Computed values

We ran r²SCAN on Hf3ZrZnGa11 in P4mm, tetragonal and found that its ⟨V_Bader⟩(Hf) is 14.8 Å³, its ⟨V_Bader⟩(Zr) is 14.8 Å³, its ⟨V_Bader⟩(Zn) is 15.3 Å³ and its ⟨V_Bader⟩(Ga) is 17.5 Å³.
We ran HSE on TlZnVF6 in Imma and found that its calculated band-gap energy is 3.7 eV.